| formula | symmetry | system | functional | average nearest-neighbor distance [Å] | film thickness t from the outermost nuclear positions [Å] | minimum distance between any two atoms [Å] |
|---|---|---|---|---|---|---|
| Y3C2 | R-3m | (11-20)-oriented surface, thickness t = 3.6 Å | r2SCAN meta-GGA | 2.232 | 1.795 | 2.192 |
| Ru2PtAl3 | Cmmm | (100) surface, 8.4 Å film | r2SCAN meta-GGA | 2.562 | 6.356 | 2.547 |